DFT-r2SCAN predicts that Heusler Fe2VSi has a misfit strain for the best symmetry-preserving match to Si(111) of 3.3 %, a minimum matching area on Si(111) within 2% lattice mismatch of 167 Å², an in-plane strain for the best simple symmetry-conserving match to the silicon (111) substrate of 3.3 % and an epitaxial strain on Si(111) (best simple match) of 3.3 %. DFT-r2SCAN predicts that Co2FeGa (Fm-3m) has a misfit strain for the best symmetry-preserving match to Si(111) of 4.0 %, a minimum matching area on Si(111) within 2% lattice mismatch of 167 Å², an in-plane strain for the best simple symmetry-conserving match to the silicon (111) substrate of 4.0 % and an epitaxial strain on Si(111) (best simple match) of 4.0 %.